Si_Ge (3-fold site) in monoclinic Hf₃Co₂Ge₄ [No. 12] (1 of 16 replaced) was studied in DFT (PBEsol), where its density of states N(E) averaged over approximately EF ± 0.4 eV equals 0.557 states/eV per atom, its spin polarization P close to the Fermi level equals -0.14 %, its total spin moment per cell equals 0.158 μB and its highest spin magnetic moment among all atomic sites equals 0.261 μB.
Y substituting for Mg in wurtzite MgTe [P63mc] (1 in 24) was studied in DFT (PBEsol), where its substitution energy E_sub equals 0.67 eV.
Within DFT (r2SCAN), Ni_Al (site 2 of 3) in rhombohedral Al₅GaP₆ [No. 146] (1 of 20 replaced) is found to have a cell parameter a of 6.675 Å, a lattice parameter c of 19.02 Å, a mean dopant-site bond length (CN = 4) of 2.278 Å and a change in average atomic volume of -0.637 %.
Oᵢ (q = 0) in trigonal CrTaP [No. 157] (27-atom supercell, referenced to the pure elements) was studied in DFT (PBEsol), where its E_form equals -0.78 eV.